Simulation summary

| formula | case | method | remark | result |
|---|---|---|---|---|
| [PtCl₃(OH)₃]²⁻(aq) + Cl⁻(aq) + H⁺(aq) ⇌ [PtCl₄(OH)₂]²⁻(aq) + H₂O | - | r2SCAN-D4/SMD//B3LYP-D4 with no outer waters and a literature proton hydration energy | not checked against measurements, and ωB97M-V/SMD's mean absolute error on binding constants is 8.1 log units | logarithmic equilibrium constant log K at 25 °C 14.0 |
| aqueous ligand substitution [Si(OH)₄] + C₆H₈O₇ → [Si(C₆H₆O₇)(OH)₂(H₂O)] + H₂O | ligand, in any protonation state: citrate | ωB97M-V/SMD//B3LYP-D4 with 12 explicit outer waters | not checked against measurements, and ωB97M-V/SMD's mean absolute error on binding constants is 1.8 log units | logarithmic equilibrium constant log K at 25 °C 0.3; ΔG° of reaction at 25 °C -1.6 kJ/mol |
| aqueous ligand substitution [TaO(OH)₃(H₂O)₂] + HNO₂ → [Ta(NO₂)(OH)₄(H₂O)] + H₂O | ligand, in any protonation state: nitrite | r2SCAN-D4/SMD//B3LYP-D4 with no outer waters | not checked against measurements, and ωB97M-V/SMD's mean absolute error on binding constants is 8.1 log units | logarithmic equilibrium constant log K at 25 °C 4.7 |
| the aqueous equilibrium [Hf(OH)4(H2O)2] + C2H5NO2 ⇌ [Hf(C2H4NO2)(OH)3(H2O)2] + H2O | ligand, in any protonation state: acetohydroxamate | DLPNO-CCSD(T)/CBS//B3LYP-D4 plus ωB97M-V/SMD solvation with no outer waters | not checked against measurements, and ωB97M-V/SMD's mean absolute error on binding constants is 8.1 log units | logarithmic equilibrium constant log K at 25 °C 6.4 |
| uptake of one C₉H₇NO molecule by [WO₂(OH)₂(H₂O)₂](aq) to produce [WO₂(C₉H₆NO)(OH)(H₂O)](aq) with loss of 2 H₂O | ligand, in any protonation state: 8-hydroxyquinolinate | r2SCAN-D4/SMD//B3LYP-D4 with 12 explicit outer waters | not checked against measurements, and ωB97M-V/SMD's mean absolute error on binding constants is 1.8 log units | logarithmic equilibrium constant log K at 25 °C 8.3 |
| aqueous equilibrium [MoO3(OH)]⁻ + C3H6O3 ⇌ [MoO2(C3H4O3)(OH)(H2O)]⁻ | ligand, in any protonation state: L-lactate | r2SCAN-D4/SMD//B3LYP-D4 with 12 explicit outer waters | not checked against measurements, and ωB97M-V/SMD's mean absolute error on binding constants is 1.8 log units | logarithmic equilibrium constant log K at 25 °C 3.1 |
| uptake of one C₂H₄O₂ molecule by [Ta(C₂H₃O₂)(OH)₄(H₂O)](aq) to produce [Ta(C₂H₃O₂)₂(OH)₃](aq) with loss of 2 H₂O | ligand, in any protonation state: acetate | ωB97M-V/C-PCM//B3LYP-D4 with no outer waters | not checked against measurements, and ωB97M-V/SMD's mean absolute error on binding constants is 8.1 log units | logarithmic equilibrium constant log K at 25 °C 1.2 |
| [TeO(OH)₅]⁻ + HF = [TeOF(OH)₄]⁻ + H₂O (aqueous) | - | LC-ωPBE-D3(BJ)/SMD//B3LYP-D4 with no outer waters | not checked against measurements, and ωB97M-V/SMD's mean absolute error on binding constants is 8.1 log units | logarithmic equilibrium constant log K at 25 °C 7.5 |
| aqueous ligand substitution [Hf(HPO₄)(OH)₂(H₂O)₃] + H₃PO₄ → [Hf(HPO₄)(H₂PO₄)(OH)(H₂O)₃] + H₂O | ligand, in any protonation state: phosphate | r2SCAN-D4/SMD//B3LYP-D4 with 12 explicit outer waters | not checked against measurements, and ωB97M-V/SMD's mean absolute error on binding constants is 1.8 log units | logarithmic equilibrium constant log K at 25 °C 3.0 |
| solution-phase reaction C₆H₆O₂ + [MoO₄]²⁻ → H₂O + [MoO₃(C₆H₄O₂)]²⁻ (solvent: water) | ligand, in any protonation state: catecholate | ωB97M-V/SMD//B3LYP-D4 with 12 explicit outer waters | not checked against measurements, and ωB97M-V/SMD's mean absolute error on binding constants is 1.8 log units | logarithmic equilibrium constant log K at 25 °C -0.5; ΔG° of reaction at 25 °C 3.1 kJ/mol |
| solution-phase reaction HF + [SnF₂(OH)₄]²⁻ → H₂O + [SnF₃(OH)₃]²⁻ (solvent: water) | - | ωB97M-V/SMD//B3LYP-D4 with no outer waters | not checked against measurements, and ωB97M-V/SMD's mean absolute error on binding constants is 8.1 log units | logarithmic equilibrium constant log K at 25 °C 10.1; ΔG° of reaction at 25 °C -57.8 kJ/mol |
| aqueous equilibrium [ZrCl(OH)(H2O)6]²⁺ + Cl⁻ + H⁺ ⇌ [ZrCl2(H2O)6]²⁺ + H2O | - | PBE0-D3(BJ)/SMD//B3LYP-D4 with no outer waters and a literature proton hydration energy | not checked against measurements, and ωB97M-V/SMD's mean absolute error on binding constants is 8.1 log units | logarithmic equilibrium constant log K at 25 °C 3.3 |
| [VO₂(OH)₂]⁻ + H₃PO₄ = [VO₂(H₂PO₄)(OH)]⁻ + H₂O (aqueous) | ligand, in any protonation state: phosphate | LC-ωPBE-D3(BJ)/SMD//B3LYP-D4 with no outer waters | not checked against measurements, and ωB97M-V/SMD's mean absolute error on binding constants is 8.1 log units | logarithmic equilibrium constant log K at 25 °C 5.1 |
| complex formation in water (C₄H₆O₆ + [WO₄]²⁻ → [WO₂(C₄H₃O₆)(OH)(H₂O)]²⁻) | ligand, in any protonation state: L-tartrate | ωB97M-V/SMD//B3LYP-D4 with 12 explicit outer waters | not checked against measurements, and ωB97M-V/SMD's mean absolute error on binding constants is 1.8 log units | logarithmic equilibrium constant log K at 25 °C 9.0; ΔG° of reaction at 25 °C -51.2 kJ/mol |
| aqueous equilibrium [GeCl2(OH)2(H2O)] + Cl⁻ + H⁺ ⇌ [GeCl3(OH)] + 2 H2O | - | ωB97M-V/SMD//B3LYP-D4 with 12 explicit outer waters | not checked against measurements, and ωB97M-V/SMD's mean absolute error on binding constants is 1.8 log units; a structure keeps a stray imaginary mode | logarithmic equilibrium constant log K at 25 °C -7.6; ΔG° of reaction at 25 °C 43.3 kJ/mol |
| aqueous equilibrium [MoO3(OH)]⁻ + C6H6O2 ⇌ [MoO2(C6H4O2)(OH)(H2O)]⁻ | ligand, in any protonation state: catecholate | ωB97M-V/C-PCM//B3LYP-D4 with no outer waters | not checked against measurements, and ωB97M-V/SMD's mean absolute error on binding constants is 8.1 log units | logarithmic equilibrium constant log K at 25 °C 2.1 |